Simulation summary

With r2SCAN with semicore states, we obtain for an O atom (bonded to 3 In and 1 Ga at 1.97 to 2.41 Å) in amorphous oxide of In and Ga in the atomic ratio 2:1 (defect-free quenched configuration #8) (remark: such values missed their lab check; a learned potential made the glass) a ¹⁷O quadrupolar coupling constant C_Q of -2.96 MHz.
Calculations on an adlayer of atomic O on Al/Cu-terminated θ-CuAl2(101) (1.41 nm² cell) with optB88-vdW//rev-vdW-DF2 (remark: not checked against measurements; the surface itself rearranges; lies above a mixture of thinner and denser layers in rev-vdW-DF2) yield an average formation energy per adsorbate at a coverage of 6.4 nm⁻², relative to gas-phase O2 of -4.24 eV, an average formation energy per adsorbate at a coverage of 8.5 nm⁻², relative to gas-phase O2 of -4.41 eV and an average formation energy per adsorbate at a coverage of 10.7 nm⁻², relative to gas-phase O2 of -4.42 eV.
Calculations on polar o-Hf0.5Zr0.5O2 with 12.5% of the cations replaced by Ce (film orientation (001), biaxial strain 0%, one Hf14Zr14Ce4O64 SQS, switching path: uniform, polar ↔ spacer layer swap) with r2SCAN+rVV10 (remark: this method missed its lab check; real films switch at far lower fields) yield an intrinsic coercive field for forward switching, from the steepest slope of the energy path of 10.4 MV/cm and an intrinsic coercive field for backward switching, from the steepest slope of the energy path of 9.0 MV/cm.
Calculations on an N atom (bonded to 3 Si at 1.72 to 1.94 Å; 2.5 Å from the defect's centre; 0.8 Å into the amorphous Si3N4 from the interface) at interstitial H (charge -1; 1.0 Å into the Si from the interface) in a stack of (001)Si/Si3N4 structure with PBEsol ΔSCF on HSE06 geometries (remark: atoms' shifts narrowly missed their lab check; one small model of the interface) yield an EB(N 1s, with defect) − EB(N 1s, same atom without defect) of 0.77 eV, a N 1s binding-energy shift excluding final-state screening, vs. the same atom with no defect of 0.71 eV and a final-state contribution to the N 1s core-level shift relative to the same atom without the defect of 0.06 eV.
Calculations on copper on the silicon site (Cu_Si) in Ni3Si (No. 221) (chemical-potential range limited by precipitation of the pure elements or by vacancies forming spontaneously, without other compounds as competing phases) with DFT (r2SCAN) (remark: not checked against measurements) yield a dissolution energy of Cu from bulk Cu (Ni-rich) of 0.48 eV and a dissolution energy of Cu from bulk Cu (Si-rich) of 2.22 eV.
Calculations on a heterobilayer with HfSe2 on top of polar CuBiP2Se6 (cells: √3×√3 on 1×1, rotation: 30°, strained to fit: polar layer, its dipole: toward HfSe2, its contact side: with Cu) with r2SCAN+rVV10 (remark: not checked against measurements) yield a valence band maximum relative to the vacuum above (at 0.50 of the way from Γ to M in the supercell's folded zone) of -5.724 eV, a contribution of layer 1 from the bottom to the valence band maximum of 98 %, a contribution of layer 2 from the bottom to the valence band maximum of 2 %, a conduction band edge at M in the supercell's folded zone, relative to the vacuum above of -4.979 eV, a fraction of the CBM state localized on layer 1 from the bottom of 1 % and a fraction of the CBM state localized on layer 2 from the bottom of 99 %.
Calculations on the S interstitial at a ⟨100⟩ edge dislocation in Ta (No. 229) (b = ⟨100⟩, line direction ⟨011⟩, slip plane (011), defect spacing of 9.3 Å along the line) with RPBE on PBEsol geometries (remark: the same calculation in r2SCAN missed its lab check) yield a dislocation binding energy Eb (Eb > 0 means attraction) of 2.58 eV.
Calculations on an extra Rh atom in amorphous AlN (mean over cells' lowest sites) with PBEsol on r2SCAN geometries (remark: not checked against measurements; a learned potential made the glass; charge or spin leaves the guest in some cells; inside a band) yield a double donor level (+1/+2) above Ev of -0.15 eV.
With HSE06 on r2SCAN geometries, we obtain for a Ga atom (bonded to 4 O; 2.75 Å from the defect) at interstitial H (charge -1; as H on metal; nearest metals Zn at 1.6 Å, Ga at 1.8 Å, Ga at 2.4 Å, Ga at 2.8 Å and Ga at 2.9 Å) in amorphous phase of In-Ga-Zn-O with 1:4:1 cation stoichiometry (remark: such values missed their lab check; a learned potential made the glass; usually not the lowest form at this charge; includes a lasting rearrangement of the glass) a ⁷¹Ga quadrupole coupling C_Q (eQV_zz/h) of 23.4 MHz.
Calculations on an O atom (bonded to 1 H at 0.96 Å and 2 Al at 1.82 to 1.98 Å; bonded to the added H; 3.2 Å into the amorphous Al2O3 from the interface at the Si face (0001) of 4H-SiC) at interstitial H (charge +1; 4.0 Å into the amorphous Al2O3 from the interface at the Si face (0001) of 4H-SiC) in a stack of Al2O3/4H-SiC(0001) stack with r2SCAN ΔSCF on HSE06 geometries (remark: atoms' shifts narrowly missed their lab check; one small model of the interface) yield an O 1s chemical shift from the average binding energy in the bulk-like region of the amorphous Al2O3 in the absence of the defect of 2.21 eV.
Calculations on an O atom (bonded to 1 In, 1 Ga and 2 Zn; 2.90 Å from the defect) at interstitial H (charge -1; as a hydroxyl; nearest metals Zn at 2.4 Å, Zn at 2.4 Å, Zn at 2.4 Å, Ga at 2.6 Å and In at 2.7 Å) in amorphous In-Ga-Zn oxide (In:Ga:Zn = 5:1:6) with HSE06 on r2SCAN geometries (remark: such values missed their lab check; a learned potential made the glass; it may ionize in a larger cell; metals trap two of the electrons, and in HSE06 such forms are almost never as stable as charge +1; includes a lasting rearrangement of the glass) yield a ¹⁷O quadrupolar coupling constant C_Q of 2.77 MHz.
With rev-vdW-DF2, we obtain for the band of the O-H stretch of weakly hydrogen-bonded OH bonded to Si (one mode per cell) at the reacting site after the step O-H* + Ir(MeCp)(chd) → O-Ir(chd)* + MeCpH (chd = 1,3-cyclohexadiene) on (101) surface of α-cristobalite SiO2 with 4.9 Q³ silanols/nm² (supercell cross-section 1.6 nm²) (remark: such values missed their lab check in r2SCAN+rVV10; the product may have lower forms) a harmonic wavenumber of 3653 1/cm.
Calculations on a surface Ta atom (bonded to 5 N, and to O of the adsorbate; 0.6 Å below the adsorbate-free surface's top heavy atom; one of 4 alike) beside intact adsorbed dicobalt hexacarbonyl tert-butylacetylene on distorted cubic TaN(100) without adsorbates (surface concentration Γ = 0.65 nm⁻²) with RPBE ΔSCF on r2SCAN+rVV10 geometries (remark: its lab check passed, but had no case like this; the thin slab distorts; the surface is metastable, as it has a lower form; a lower magnetic state wasn't used; partly dissociated, with a bond stretched by over 18%; the slab is probably too thin, so it may be 0.4 eV off; its calibration, in a metal, may not carry over) yield an EB(Ta 4f7/2) (EF = 0, calibrated to one experimental line) of 23.91 eV.
Calculations on one impact of a neutral 15 eV Ar atom on clean amorphous Al2O3 surface (impinging along the normal 0.1 Å from the top atom (O), path 0.10 Å from O at the top and 1.49 Å from Al sunk 0.5 Å below the top, 0 K substrate) with r2SCAN molecular dynamics (remark: one trajectory, not a mean; a learned potential made the glass) yield an Ar projectile depth at deepest penetration (from the topmost host atom, positive downward) of -0.46 Å, a distance of closest approach between the projectile and any Al atom of 2.18 Å and a distance of closest approach between the projectile and any O atom of 1.78 Å.
Calculations on a freestanding 0.48 nm thick membrane with (110) surface orientation, made of HfN (No. 225) (3 atomic layers thick, [001] transport direction, T = 300 K) with PBEsol on rescaled r2SCAN geometries (remark: not checked against measurements) yield a ballistic conductance per unit width G/W of 3.87 G₀/nm, an area-specific ballistic conductance G_bal/A of 0.631 ×10¹⁵ S/m², a ballistic conductance per unit area normalised by its bulk value of 0.585, a conductivity normalised by its bulk value at the same constant τ of 0.238 and a G↑/(G↑ + G↓) in the ballistic limit (↑ = majority spin) of 51 %.
Calculations on NiCl2* → NiCl* + Cl* on the Ni-terminated δ-Ni2Si(100) surface (b < a < c setting) with 9.6 O/nm² preadsorbed (cell cross-section 1.05 nm^2) with r2SCAN+rVV10//rev-vdW-DF2 (remark: the same calculation in rev-vdW-DF2 missed its lab check on clean surfaces' barriers; the surface itself rearranges; an adsorbed state may be short-lived; it may split as it lands; the layer has a lower arrangement that the search missed; the barrier may be too high, as the path starts above the reactants' lowest state; the layer rearranges into a higher form than its reference, and a lower one may exist; may include a further rebuilding of the surface; the saddle is mainly another motion than the bond's breaking) yield an energy barrier for the surface reaction from the adsorbed initial state of 0.29 eV.